r2SCAN+U predicts that the (100) surface of SnVO4 [Cmmm] (ending in O over SnVO2) has a specific surface energy of 1.28 J m⁻².

r2SCAN+U gives the (0 0 1) surface plane of Ge1 Ni1 O3 [Pmma, #51] (terminated by O over Ge and 2 O) a surface relaxation Δz of the outer O atoms (relative to the slab center, outward positive) of -0.09 Å.

r2SCAN with HSE06 band edges gives N on O's site in Bi3InO6 [R-3] (site 18f at 0.06 0.2 0.39) (remark: further charges may be stable) a N_unpaired (q = +3) of 2, a N_unpaired (q = +1) of 0.00 and a N_unpaired (q = -1) of 0.00.

r2SCAN+rVV10 with HSE06 band edges predicts that a vacant Te site in O19 Ta6 Te2 [P6₃/m, #176] (at the defect's most favorable μ limit) has an E_f(q = -4, E_F = E_VBM) of 11.19 eV.

r²SCAN gives the (1 1 1̄) surface plane of Fe3 Ga4 [C2/m, #12] (terminated by a half-occupied layer of Fe over FeGa) a direction-averaged surface stress (tensile positive) of 0.8 N/m.

r2SCAN with HSE06 band edges gives a F-for-O substitution in O4 Se3 Sr4 [Pm, #6] (Wyckoff 1b, (x, y, z) = (0.67, 0.5, 0.33)) (remark: further charges may be stable) a N_unpaired (q = +1) of 0.00 and a N_unpaired (q = 0) of 1.

r²SCAN gives the (1 1 0) surface plane of Mn3 Ru1 Sc2 [C2/m, #12] (terminated by a half-occupied layer of Mn over Sc) an E_vac − E_F of 3.16 eV.

r2SCAN with HSE06 band edges predicts that a Mg antisite on the Ge site in Ge1 Mg1 O3 [Pbca, #61] (crystallographic site 8c, frac. coords. [0.19, 0.03, 0.84]) has a N_unpaired (q = +2) of 0.00, a N_unpaired (q = +1) of 1, a N_unpaired (q = 0) of 0.00, a N_unpaired (q = -1) of 1 and a N_unpaired (q = -2) of 0.00.

r2SCAN with HSE06 band edges gives a Mg-for-La substitution in layered perovskite BaLa₂In₂O₇ (remark: further charges may be stable) an emission FWHM at room temperature for electron capture in charge state 0 of 0.63 eV.

r2SCAN+U gives a random alloy of LaTi₀.₈₇₅V₀.₁₂₅O₃ [P2₁/c, #14] a mixing enthalpy of -4.3 meV per atom, an interaction parameter of mixing Ω_mix of -0.195 eV per shared site, a density of 6.21 g/cc and a relative excess volume V^E/V_Vegard of 0.1 %.

HSE gives the (0 1 0) surface plane of Cd1 Cu2 S2 Se2 Sn1 [Fmm2, #42] (terminated by S over 2 Cu, from the bulk band edges) an electron affinity of 5.28 eV.

r2SCAN+rVV10 with HSE06 band edges gives a N-for-S substitution in Al2 Cu2 S1 Te3 [C2, #5] a charge-state transition level (0/−1) referenced to the VBM of 0.06 eV and a charge-state transition level (0/−1) under the CBM of 2.00 eV.

HSE gives Au migration by the interstitial mechanism in ZnO [P63mc] (wurtzite, charge +1) a three-dimensional migration energy of 1.12 eV.

r2SCAN with HSE06 band edges gives Li in an interstitial position in O3 Se1 Zn1 [Pnma, #62] (at the defect's most favorable μ limit) (remark: further charges may be stable) an E_form (E_F at midgap) of 2.68 eV.

r2SCAN with HSE06 band edges predicts that interstitial Y in Y(CN2)F [P21/m] (in equilibrium with the phases into which the crystal would decompose) has an E_form (E_F at midgap) of 3.82 eV.

r2SCAN with HSE06 band edges predicts that a Tm antisite on the Ti site in pyrochlore Tm₂Ti₂O₇ (at the defect's most favorable μ limit) (remark: further charges may be stable) has an E_form (E_F at midgap) of 1.10 eV.

HSE gives a vacant Si site in Mg3 P8 Si6 [P4₃32, #212] (remark: further charges may be stable) a charge-state transition level (+2/+1) referenced to the VBM of 0.35 eV, a charge-state transition level (+2/+1) under the CBM of 2.34 eV, a charge-state transition level (+1/0) referenced to the VBM of 0.76 eV, a charge-state transition level (+1/0) under the CBM of 1.93 eV, a charge-state transition level (0/−2) referenced to the VBM of 2.09 eV and a charge-state transition level (0/−2) under the CBM of 0.60 eV.

r²SCAN gives the (1 0 0) surface plane of perovskite CaRuO₃ (terminated by 2 O over Ca) an E_vac − E_F of 4.51 eV.

r2SCAN+rVV10 predicts that the (1 1 0) surface plane of orthorhombic SiS₂ (terminated by S over S and 2 Si, from the bulk band edges) has an electron affinity of 3.32 eV.

r2SCAN with HSE06 band edges predicts that a Cr-for-Cu substitution in chalcopyrite CuAlSe₂ has a charge-state transition level (+1/0) referenced to the VBM of 0.89 eV and a charge-state transition level (+1/0) under the CBM of 1.39 eV.

r²SCAN gives the (1 0 0) surface plane of Ho1 Pd2 Sn1 [Fm3̄m, #225] (terminated by HoSn over 2 Pd and, on the other side, terminated by 2 Pd over HoSn) an average surface energy of 1.30 J m⁻² and a tensile surface stress averaged over both faces and all in-plane directions of 1.5 N/m.

r²SCAN predicts that the (101̄1) surface plane of Ga1 In1 N2 Ti4 [P6̄m2, #187] (terminated by Ti over N) has an E_vac − E_F of 3.42 eV.

r²SCAN gives the (0 0 1) surface plane of B4 Mn2 Ta1 [Immm, #71] (terminated by Mn over B) a surface relaxation Δz of the outer Mn atoms (relative to the slab center, outward positive) of 0.04 Å.

r²SCAN predicts that the (101̄1) surface plane of ε-TiO (terminated by O over Ti) has a specific surface energy of 1.73 J m⁻².

r²SCAN gives the (100) surface of Al2GeO5 [Cmcm] (ending in Al2GeO5 over Al2GeO5) an energy of occupied surface states above the valence band maximum of 0.16 eV, an offset of the empty surface band minimum below the bulk CBM of 0.49 eV and a direction-averaged surface stress (tensile positive) of 3.2 N/m.

HSE gives As vacancy in PtAs2 [Pa-3] a charge-state transition level (0/−1) referenced to the VBM of 0.48 eV and a charge-state transition level (0/−1) under the CBM of 0.13 eV.

r²SCAN gives a neutral Al vacancy in Co2Al9 [P21/c] (site 2a at 0 0 0, Al-rich) an unrelaxed formation energy E_f of 1.94 eV and a total moment difference (final − initial) of 0.0 μB.

r²SCAN predicts that a random alloy of Al0.117Ga0.883N [P63mc] has a V/N of 11.3 A^3/atom.

HSE gives an Al antisite on the Cu site in Al1 Br4 Cu1 [P4̄2c, #112] (remark: further charges may be stable) a charge-state transition level (+2/0) referenced to the VBM of 1.55 eV and a charge-state transition level (+2/0) under the CBM of 2.44 eV.

r2SCAN+rVV10 gives the (101) surface of chalcopyrite CdSnP2 [I-42d] (ending in half a plane of P over Cd, P and Sn, from the bulk band edges) an electron affinity of 4.09 eV. In the lab, CdSnP2 (chalcopyrite, I-42d) shows an electron affinity of 4.41 eV.

r2SCAN+rVV10 on a learned potential's paths gives migration of the K interstitial in Au1 K2 Sb1 [Cmcm, #63] (ion charge: 1, path: the easiest) an activation energy for migration of 0.04 eV.

r²SCAN gives the (0 1 0) surface plane of F1 La3 N4 Si1 [Pnma, #62] (terminated by La over N) a specific surface energy of 0.92 J m⁻².